Simulation summary

crystal & case & method & remark & thermochemical threshold E$_{th}$(0 K) [eV] \\
\hline
gas-phase dissociative electron attachment e⁻ + BCl3(thf) → BCl2(thf)⁻ (rearranged) + Cl & thf: tetrahydrofuran & CCSD(T)//ωB97X-D3(BJ) & not checked against measurements & 3.63 \\
gas-phase dissociative electron attachment e⁻ + VHEt3 → VHEt2⁻ (rearranged) + C2H5 & - & CCSD(T)//ωB97X-D3(BJ) & not checked against measurements; a large triples correction & 1.15 \\
the gas-phase dissociative electron attachment e⁻ + SnH(NMe2)2 → Sn(NMe2)2⁻ + H & - & CCSD(T)//ωB97X-D3(BJ) & not checked against measurements & 0.66 \\
gas-phase dissociative ionization e⁻ + FeCpEt(CO)2 → FeEt(CO)2 + Cp⁺ + 2 e⁻ & - & B2GP-PLYP-D3(BJ)//ωB97X-D3(BJ) & not checked against measurements; spin-contaminated & 11.78 \\
the gas-phase dissociative ionization e⁻ + GaH2(hmds) → GaH(hmds) + H⁺ + 2 e⁻ & hmds: bis(trimethylsilyl)amido & ωB97M-V//ωB97X-D3(BJ) & not checked against measurements & 16.83 \\
gas-phase dissociative electron attachment e⁻ + Pd(MeCp)(allyl) → Pd(allyl) + MeCp⁻ & - & B2GP-PLYP-D3(BJ)//ωB97X-D3(BJ) & not checked against measurements & 1.77 \\
gas-phase dissociative ionization e⁻ + BCl2(dmp) → BCl2⁺ + dmp + 2 e⁻ & dmp: 3-dimethylaminopropyl & CCSD(T)//ωB97X-D3(BJ) & not checked against measurements & 12.83 \\
the gas-phase dissociative ionization e⁻ + Se(OiPr)2 → Se(OiPr)⁺ + OiPr + 2 e⁻ & - & r²SCAN-D4//ωB97X-D3(BJ) & not checked against measurements & 10.57 \\
gas-phase dissociative ionization e⁻ + Cu(nacnac)(SMe2) → Cu(SMe2) + nacnac⁺ (rearranged) + 2 e⁻ & nacnac: N,N'-dimethyl-2,4-pentanediiminato & r²SCAN-D4//ωB97X-D3(BJ) & not checked against measurements & 8.61 \\
the gas-phase dissociative electron attachment e⁻ + AsCl2(hmds) → AsCl2 + hmds⁻ & hmds: bis(trimethylsilyl)amido & B2GP-PLYP-D3(BJ)//ωB97X-D3(BJ) & not checked against measurements & 0.71 \\
the gas-phase dissociative ionization e⁻ + GaCp3 → GaCp2⁺ + Cp + 2 e⁻ & - & PBE0-D3(BJ)//ωB97X-D3(BJ) & not checked against measurements & 8.24 \\
gas-phase electron-impact dissociative ionization SbCl$_{2}$(NiPr$_{2}$) + e⁻ → Cl⁺ + SbCl(NiPr$_{2}$) + 2e⁻ & - & PBE0-D3(BJ)//ωB97X-D3(BJ) & not checked against measurements & 16.48 \\
gas-phase ion-pair formation e⁻ + AcOnBu → CH3C(O)OCH2⁻ + nPr⁺ (rearranged) + e⁻ & parent molecule: butyl acetate & CCSD(T)//ωB97X-D3(BJ) & not checked against measurements & 10.52 \\
gas-phase dissociative electron attachment e⁻ + SiCl(OMe)3 → Si(OMe)3 + Cl⁻ & - & CCSD(T)//ωB97X-D3(BJ) & not checked against measurements & 1.66 \\
gas-phase dissociative electron attachment e⁻ + IrCp(PH3) → Ir(PH3)⁻ + Cp & - & CCSD(T)//ωB97X-D3(BJ) & not checked against measurements; a ground state's spin is unsure & 2.57 \\
gas-phase dissociative electron attachment e⁻ + ZrCl3(dmae) → ZrCl2(dmae) + Cl⁻ & dmae: 2-dimethylaminoethoxo & ωB97M-V//ωB97X-D3(BJ) & not checked against measurements & 1.36 \\
gas-phase dissociative electron attachment e⁻ + AlCl2(StBu) → AlCl2⁻ + StBu & - & CCSD(T)//ωB97X-D3(BJ) & not checked against measurements & 1.53 \\
gas-phase dissociative ionization e⁻ + SbH2(NMe2) → SbH2 + NMe2⁺ (rearranged) + 2 e⁻ & - & CCSD(T)//ωB97X-D3(BJ) & not checked against measurements & 7.81 \\
electron-induced fragmentation of a free GaCl$_{2}$(NiPr$_{2}$) molecule into GaCl$_{2}$ + NiPr$_{2}$⁺ + 2e⁻ with the ion in a rearranged structure & - & r²SCAN-D4//ωB97X-D3(BJ) & not checked against measurements & 7.62 \\
gas-phase dissociative ionization e⁻ + SiH(NMe2)3 → SiH(NMe2)2 + NMe2⁺ (rearranged) + 2 e⁻ & - & r²SCAN-D4//ωB97X-D3(BJ) & not checked against measurements & 9.73 \\
gas-phase dissociative electron attachment e⁻ + Ti(CH2Ph)Cl3 → Ti(CH2Ph)Cl2 + Cl⁻ & - & r²SCAN-D4//ωB97X-D3(BJ) & not checked against measurements & 0.55 \\
gas-phase dissociative ionization e⁻ + W(OMe)3 → W(OMe)2 + OCH3⁺ (rearranged) + 2 e⁻ & - & CCSD(T)//ωB97X-D3(BJ) & not checked against measurements; a ground state's spin is unsure & 10.78 \\
gas-phase dissociative ionization e⁻ + VCl3(NMe2) → VCl3 + NMe2⁺ (rearranged) + 2 e⁻ & - & ωB97M-V//ωB97X-D3(BJ) & not checked against measurements; unsure, as CCSD(T) disagrees & 8.30 \\
gas-phase dissociative electron attachment e⁻ + TaF5(NCMe) → TaF4(NCMe)⁻ (rearranged) + F & NCMe: acetonitrile & B2GP-PLYP-D3(BJ)//ωB97X-D3(BJ) & not checked against measurements & 3.36 \\
gas-phase dissociative ionization e⁻ + MoO2H(iPr-amd) → MoO2H + iPr-amd⁺ (rearranged) + 2 e⁻ & iPr-amd: N,N'-diisopropylacetamidinato & B2GP-PLYP-D3(BJ)//ωB97X-D3(BJ) & not checked against measurements & 10.35 \\
the gas-phase dissociative ionization e⁻ + MoCl4(OH) → MoCl4 + OH⁺ + 2 e⁻ & - & CCSD(T)//ωB97X-D3(BJ) & not checked against measurements; some of this molecule's thresholds have a large triples correction & 15.49 \\
the gas-phase dissociative ionization e⁻ + Cu(acac)(NMe3) → Cu(acac)⁺ + NMe3 + 2 e⁻ & acac: acetylacetonato & r²SCAN-D4//ωB97X-D3(BJ) & not checked against measurements; the double hybrid and the other functionals disagree & 8.70 \\
gas-phase dissociative electron attachment e⁻ + CrO2(OEt)2 → CrO(OEt)2 + O⁻ & - & PBE0-D3(BJ)//ωB97X-D3(BJ) & not checked against measurements; the double hybrid and the other functionals disagree & 2.82 \\
MgH⁻ formation through loss of neutral NiPr$_{2}$ in DEA to gaseous MgH(NiPr$_{2}$) & - & r²SCAN-D4//ωB97X-D3(BJ) & not checked against measurements & 2.12 \\
gas-phase dissociative electron attachment e⁻ + TaEtCl3 → TaEtCl2⁻ + Cl & - & CCSD(T)//ωB97X-D3(BJ) & not checked against measurements; a ground state's spin is unsure & 3.44 \\
dipolar dissociation (DD) channel e⁻ + WFCl$_{5}$ → F⁻ + [WCl$_{5}$]⁺ + e⁻ (gas phase) & - & CCSD(T)//ωB97X-D3(BJ) & not checked against measurements; some of this molecule's thresholds have a large triples correction & 9.01 \\
gas-phase dissociative ionization e⁻ + SiMe3(nBu) → SiMe2(nBu)⁺ + CH3 + 2 e⁻ & - & CCSD(T)//ωB97X-D3(BJ) & not checked against measurements & 9.77 \\